DFT results

At the HSE06 level, a Pd_i center in rhombohedral Bi2Se3 (space group R-3m) shows a Pd–Se nearest-neighbour bond length for charge +3 of 2.55 Å, a Pd–Se nearest-neighbour bond length for charge +2 of 2.68 Å, a Pd–Se nearest-neighbour bond length for charge +1 of 2.68 Å and a Pd–Se nearest-neighbour bond length for charge 0 of 2.55 Å.